Calculations on the gas-phase reaction InH2(OMe) → InH2 + OMe with PBE0-D3(BJ) yield a d(In-O) to the leaving ligand in the reactant of 1.988 angstrom, a summed Wiberg-Mayer bond order to the departing ligand of 0.80, an inverse compliance constant of the breaking bond of 291 N/m, an atoms-in-molecules (AIM) charge on the leaving ligand in the reactant of -0.66 e and a bond snapping energy (electronic, unrelaxed fragments) of 336 kJ mol⁻¹.